Simulation summary

monoclinic potassium bismuth oxide KBiO2 [C2/c], electrons; r2SCAN with spin–orbit coupling; highest power factor over relaxation time (300 K) 3.9 ×10¹⁰ W/(m K² s); highest power factor over relaxation time (600 K) 10 ×10¹⁰ W/(m K² s); highest power factor over relaxation time (900 K) 18 ×10¹⁰ W/(m K² s)
Cs2KCoCl6 [Immm]; r2SCAN+U+rVV10; rms displacement along one axis at 0 K (Cs) 0.055 Å; rms displacement along one axis at 0 K (K) 0.058 Å; rms displacement along one axis at 0 K (Co) 0.047 Å; rms displacement along one axis at 0 K (Cl) 0.072 Å
chalcopyrite AgAlS2, 300 K; DFT (r2SCAN); frequency below which heat is carried (50%) 35 cm-1; frequency below which heat is carried (90%) 316 cm-1
orthorhombic Zr3GeN [Cmcm]; DFT (r2SCAN); superconducting temperature at other mu star (0.10) 0.59 K; superconducting temperature at other mu star (0.16) 0.00 K
paraelectric Sn2P2S6; DFT (r2SCAN); computed least direct gap with spin-orbit coupling 2.15 eV
triclinic Sr2Co(SeO3)3 [P-1]; r2SCAN+U (remark: without LO-TO splitting); highest zone-center phonon frequency 840 cm-1
tetragonal C16H24AgKN4O12 [I4/m], holes; r2SCAN with spin–orbit coupling (remark: The holes are so heavy that they may hop rather than move in bands, which the calculation assumes); highest power factor over relaxation time (300 K) 2.6 ×10¹⁰ W/(m K² s); highest power factor over relaxation time (600 K) 2.3 ×10¹⁰ W/(m K² s); highest power factor over relaxation time (900 K) 2.7 ×10¹⁰ W/(m K² s)
BaInAlF6 [P3m1], at 300 K; DFT (r2SCAN); frequency below which heat is carried in 100 nm grains (50%) 73 cm-1; frequency below which heat is carried in 100 nm grains (90%) 400 cm-1